Simulation summary

According to r2SCAN+rVV10, HCl adsorbed on α-cristobalite SiO2(101) with 4.9 Cl per nm² (coverage 0.61 per nm², intact) has a net atoms-in-molecules (Bader) charge on the adsorbate of -0.01 e and a ΔE_vac on adsorption of 0.05 eV. At the DFT (r2SCAN) level, the Al_Hf-Si_Hf associate in HfO2 [Pca21] (charge -3, C1 symmetry, local vibrational mode: the 2nd highest of 2) (remark: its lab check passed, but had no case like this; may lie within the host's longitudinal optical band) shows a harmonic frequency ω of 819 cm-1 and a wavenumber ν̃ in the harmonic approximation (Si-30 replacing Si-28 on the defect's Si site) of 815 cm-1. At the optB88-vdW//rev-vdW-DF2 level, scission of surface-bound CH3CCH2 into surface-bound CH3 and CH2C on the N/Ti termination of TiN(100) (remark: not checked against measurements) shows a reaction energy E_rxn, non-interacting separate adsorbates of 0.81 eV. At the rev-vdW-DF2//r2SCAN+rVV10 level, the ligand transfer F* + GaCl3 → Cl* + GaFCl2, which hands Cl to a top Zn atom (originally bonded to 4 F and 1 O) on surface-fluorinated wurtzite ZnO(10-10), θ(F) = 11.9 nm⁻² (surface area of 1.34 nm² per cell) (remark: r2SCAN+rVV10 missed its lab check on barriers; a higher saddle may lie on the way; a lower path may exist; a surface atom is also pulled from its site; the barrier may be largely the molecule's release from another site; the surface is metastable, as it has a lower form) shows an energy barrier from the adsorbed state of 0.56 eV, a relative energy of the transition state, with the separated reactants as zero of -0.24 eV and an activation energy of the reverse reaction, measured from the adsorbed products of 0.76 eV. At the ωB97M-V//ωB97X-D3(BJ) level, the gas-phase reaction Mo(cyclo[CH2CHCHCHCHCHCH])(CO)2 + B(OH)(OSiH3)2 → MoH(cyclo[CH2CHCHCHCHCHCH])(OB(OSiH3)2)(CO)2 (second reactant: a molecular model of boron's hydroxyl; surface modeled: silica) (remark: not checked against measurements) shows a ΔH_rxn at 298 K of -90.1 kJ/mol, a reaction Gibbs energy ΔrG at 100 °C and 1 bar of -17.5 kJ/mol, a reaction Gibbs energy ΔrG at 200 °C and 1 bar of 2.9 kJ/mol, a reaction Gibbs energy ΔrG at 300 °C and 1 bar of 23.3 kJ/mol and a reaction Gibbs energy ΔrG at 400 °C and 1 bar of 43.6 kJ/mol. According to r2SCAN+rVV10, zb-Al0.75Sc0.25N:Si with Si on 6.25% of cation sites and compensating cation vacancies on 2.08% (0 GPa, Al32Sc12Si3N48 quasirandom supercell, single configuration) (remark: not checked against measurements) has a lattice parameter a of 4.481 Å. According to optB88-vdW//r2SCAN+rVV10, the reaction O-H* + WF6 → O-WF5* + HF at a full inhibitor layer of aniline (bound by aniline + OH* → C6H6N* + H2O; 4.5 per nm²), less one molecule per cell, on amorphous Al2O3 surface bearing 7.2 OH groups per nm² (A = 1.11 nm² per cell) (remark: not checked against measurements; from a constrained structure, not a true saddle; one patch of a glass that a learned potential made; the slab has a lower form; the true top may be higher) has a transition-state level, with the zero of energy at the separated reactants of 0.90 eV, a reaction barrier from the adsorbed state of 1.72 eV and a transition-state energy difference between the inhibited and uninhibited surfaces (inhibited − uninhibited, each at its best site) of 1.53 eV. At the r2SCAN+rVV10 level, Ru(0001) slab, initially bare, with N surface coverage of 5.3 atoms per square nanometre (surface area of 0.76 nm² per cell) (remark: from a provisional projection) shows an ICOHP_avg,before of retained Ru–Ru back bonds for surface Ru that ends up bonded to 1 added N of -1.57 eV and a ⟨ICOHP⟩ of intact Ru–Ru backbonds, after modification, surface Ru with 1 added N of -1.38 eV. According to optB88-vdW//rev-vdW-DF2, a (111)-oriented Ni2Si surface [Pnma] (outer planes as cut: Ni/Ni/Ni/Ni at depths of 0.0/0.2/0.3/0.4 Å, axes: 5.0 × 3.7 × 7.0 Å) (remark: not checked against measurements) has a surface energy γ (at mid-range chemical potentials) of 2.46 J m-2. According to r2SCAN with semicore states, an O atom (bonded to 1 In, 1 Ga and 2 Zn at 1.86 to 2.17 Å) (the lower in coupling of 2 such) in InGaZnO4 quenched into the amorphous state at 3 K ps⁻¹ (undefected host, quenched structure no. 1) (remark: such values missed their lab check; a learned potential made the glass) has a ¹⁷O quadrupole coupling C_Q (eQV_zz/h) of 2.40 MHz. According to r2SCAN+rVV10//rev-vdW-DF2, dissociation of adsorbed WF3 into WF2* and F* on Si-terminated t-WSi2(112) (tetragonal) (remark: this method puts whole depositions too far uphill) has a reaction energy E_rxn, non-interacting separate adsorbates of -1.37 eV. At the DD-r2SCAN + one-dimensional multiphonon theory with HSE06 coupling level, the point defect Mg_Ga in monoclinic Ga2O3 (6-coordinate Ga site, mean Ga–O bond length 2.00 Å, spin-only moments 1 μB (charge 0) and 0 μB (charge -1)) (remark: the carrier changes its orbital on the way; the host also self-traps holes; this level is far from its measurements; from an extrapolated curve; near or past the s-wave limit, so it only shows fast capture; such values missed their lab check badly, and real capture can be far faster) shows a σp (direct multiphonon, 300 K, q = -1) of 1.5e-12 cm². At the DFT (r2SCAN) level, 30° Shockley partial dislocation with an La interstitial in Si [Fd-3m] (Burgers vector 1/6⟨112⟩, line along ⟨110⟩, glide plane (111), core structure: glide set, with its core atoms paired along the line, one defect per 15.4 Å of line) (remark: this method missed its lab check) shows a dislocation binding energy for a Fermi level 0.14 eV above the valence band maximum, positive if attractive of 3.59 eV and a dislocation binding energy for a Fermi level 0.73 eV above the valence band maximum, positive if attractive of 3.21 eV. At the scalar-relativistic Hartree-Fock level, an isolated pair of neutral Se and Sn atoms (lowest electronic state found, classical scattering by the repulsive part of the potential, by centre-of-mass energy) (remark: not checked against measurements) shows a transport cross section at 100 eV of 4.84 Å², a transport cross section at 300 eV of 3.07 Å², a transport cross section at 1000 eV of 1.72 Å² and a transport cross section at 3000 eV of 0.895 Å². According to r2SCAN+rVV10, wurtzite GaN with Zn on 6.25% of the cation sites and W on 2.08% of the cation sites (stress-free, one quasi-random Ga44Zn3WN48 cell) has a density ρ of 6.244 g/cm³, an effective polar phonon wavenumber perpendicular to c of 538 cm-1 and an effective polar-mode frequency along the c-axis of 503 cm-1. According to DFT (PBEsol), TiO2 in the rutile structure ((110) film clamped to the lattice of MoO2, space group Imma) (remark: not checked against measurements) has a lowest zone-center optical phonon frequency of the 24-atom cell without LO-TO splitting of 58 cm-1 and a Gamma-point frequency of the top optical branch (24-atom cell, nonanalytic term omitted) of 806 cm-1. According to CCSD(T)//ωB97X-D3(BJ), the gas-phase dissociative electron attachment e⁻ + tmeda → (CH3)2NCHCH2N(CH3)2 + H⁻ (parent molecule: tetramethylethylenediamine) (remark: not checked against measurements) has an Eth (thermochemical, 0 K) of 3.09 eV. According to DD-RSH-CAM, Be on Al's site in alpha-AlF3 [R-3c] (remark: a lower state may be missing; this method missed its lab check on levels) has a zero-phonon energy for electron capture at a centre of charge 0 of 10.26 eV, a dFC (electron capture, initial charge state 0) of 2.51 eV, an average phonon energy ⟨ħω⟩ for electron trapping at a defect of charge 0 of 66 meV, a lower bound on the Huang–Rhys factor S for electron capture in charge state 0 of 37.9, a classical energy barrier to non-radiative electron capture by the defect in charge state 0 of 5.99 eV and a peak emission energy Eem for electron capture at charge 0 (if radiative) of 7.75 eV. At the rev-vdW-DF2//r2SCAN+rVV10 level, the removal of one surface atom as CuCl2(g) on Cu(111) slab, initially bare, with Cl surface coverage of 18.2 atoms per square nanometre (surface area of 0.66 nm² per cell) (remark: not checked against measurements; a rebuilt layer, which a real surface needn't reach; an upper bound; r2SCAN+rVV10's magnetism here may be an artefact) shows a ΔE_removal at the most favorable site found, with any ligands drawn from the surface of 1.87 eV. According to DFT (PBEsol), a rutile TiO2 supercell (8 formula units) containing 1 oxygen vacancy and 2 Al substituting for Ti (lowest-energy configuration found, (110) film strained 50% of the way to the RuO2 lattice, space group Cm, ideal rutile axes with a ≤ b) (remark: the same calculation in PBEsol on the r2SCAN+rVV10 structure missed its lab check) has an aa component of the electronic dielectric tensor of 5.57, a relative permittivity at optical frequencies for E ∥ b of 5.57 and an electronic (ion-clamped) permittivity along c of 6.45. At the ωB97M-V/C-PCM//B3LYP-D4 level, the aqueous cleavage of the Si-O bond of Si(OH)2-O in the ring Si(OH)2O(Si(OH)2O) (a cluster model of strained SiO2) by water (3 further explicit waters, in pure water, associative path) (remark: this method missed its lab check; the change with temperature is unreliable) shows a log10 of the Eyring rate constant per bond (s⁻¹) in pure water at 80 °C of 9.1 and a log10 of the Eyring rate constant per bond (s⁻¹) in pure water at 160 °C of 8.2. At the DFT (r2SCAN) level, Si_Ga at the ESF on the (0001) plane in GaN [P63mc] (q = +1) (remark: not checked against measurements) shows a dopant segregation energy at the site closest to the fault plane, taken from the side of the polar fault with the lower dopant energy, negative values meaning segregation is favored of 0.094 eV and a minimum segregation energy over sites near the planar fault, for the side of the polar fault on which the defect has the lower energy, negative if bound to the fault of 0.008 eV. According to r2SCAN+rVV10, the reaction Si-C + H2O → Si-OH + H-C of one molecule with one Si-C bond in a-SiCN:H (21 at.% H, Si46N32C26H28) (arithmetic mean across 3 typical bonds) (remark: barely checked against measurements; the glass is a bond-switching model; this glass's gap and easiest reactions may be those of defects; probably about 0.2 eV too low, to judge by coupled cluster on molecules; many such bonds gave no path; at some sites it includes the molecule's move from another atom, where it may react more easily) has an Ea (from the molecule's lowest state next to the bond) of 1.44 eV. At the ωB97M-V/SMD//B3LYP-D4 level, the aqueous oxidation of the Si-H bond of Si(GeH3)(SiH3)2-H (a cluster model of SiGe) by HO2⁻ (3 further explicit waters, etchant at 1 mol/L, multistep oxidation) (remark: this method missed its lab check; the change with temperature is unreliable; probably too high, as this functional overestimates saddles with a long O-O bond) shows a Gibbs free energy barrier at 80 °C (largest rise from the reactants or any preceding minimum) of 103.3 kJ/mol and a log10(k_Eyring/s⁻¹) per bond at 80 °C with 1 mol/L etchant of -2.4.